Calculated properties

a-TiO$_2$ (4.1 OH/nm²), TiCl4 adsorbed on a full inhibitor layer of (dimethylamino)trimethylsilane (bound by SiMe3(NMe2) + H* → SiC3H9* + C2H7N; 3.4 per nm²), less one molecule per cell,, 1.46 nm² cell | rev-vdW-DF2//r2SCAN+rVV10 (remark: not checked against measurements; includes a rearrangement of the surface; it binds more strongly between the inhibitors; one patch of a glass that a learned potential made) | ΔE$_{ads}$ for the molecularly adsorbed state (negative = stable): -0.68 eV
p(2×2) asymmetric-dimer structure of clean Ge(100), reaction Si2H6 → SiH2(SiH3)* + H*, 1.28 nm² cell, gas at 10 Pa | transition-state theory on optB88-vdW//r2SCAN+rVV10 (remark: r2SCAN+rVV10 missed its lab check on sticking probabilities; a lower path may exist) | k$_B$ T² d ln k/dT for the reaction from the adsorbed state at 250 °C: 0.56 eV | base-10 logarithm of the unimolecular rate constant from the adsorbed state in s⁻¹ at 250 °C: 5.9 | decadic logarithm of the reverse reaction rate constant, k in s⁻¹, at 250 °C: 0.5 | base-10 logarithm of the per-site forward rate in s⁻¹ at 250 °C, assuming no reverse reaction: -0.6